PET-MAD-S 1.6+D3(BJ) (machine-learned potential) gives rhombohedral LaY3Hf4O14 (R-3m) (-1% biaxial strain parallel to (0001)) a total energy per atom referenced to zero strain of 3.076 meV atom⁻¹ and an average in-plane stress (σxx + σyy)/2 (tensile > 0) of -3.797 GPa.
GAM gives trigonal In2AlN2As (P3m1) (+2% biaxial strain parallel to (0001)) (remark: doubtful) a total energy per atom referenced to zero strain of 6.364 meV atom⁻¹.
DFT-PBEsol gives tetragonal Ta2Ir5RuGe4 (I4/mmm) (+2.4% biaxial strain parallel to (001)) (remark: doubtful) a total energy per atom referenced to zero strain of 21.20 meV atom⁻¹.
DFT (LDA) gives cubic Rh3Co (Pm-3m) (+1.5% strain applied along the [110] axis) (remark: doubtful) a total energy per atom referenced to zero strain of 3.941 meV atom⁻¹ and a uniaxial stress (+ tensile, − compressive) of 6.295 GPa.
DFT-r2SCAN predicts that AgInTe2 (I-42d) (+1% biaxial strain in the (100) plane, other dimensions held) has a total energy per atom referenced to zero strain of 1.809 meV atom⁻¹ and an average in-plane stress (σxx + σyy)/2 (tensile > 0) of 0.860 GPa.
r2SCAN-L gives tetragonal Sr2Zn3Al5 (P-4m2) (+3% equibiaxial strain in (110), other strain components zero) a total energy per atom referenced to zero strain of 13.32 meV atom⁻¹ and an average in-plane stress (σxx + σyy)/2 (tensile > 0) of 3.498 GPa.
PET-OMat-S (machine-learned potential) predicts that orthorhombic indium monoantimonide (InSb) (Cmcm) (+2% biaxial strain parallel to (100)) has a total energy per atom referenced to zero strain of 5.945 meV atom⁻¹ and an average in-plane stress (σxx + σyy)/2 (tensile > 0) of 1.494 GPa.
MACE-MPA-0 (machine-learned potential) gives antiferrodistortive strontium titanium trioxide (-2% biaxial strain parallel to (001)) a total energy per atom referenced to zero strain of 9.515 meV atom⁻¹ and an average in-plane stress (σxx + σyy)/2 (tensile > 0) of -6.310 GPa.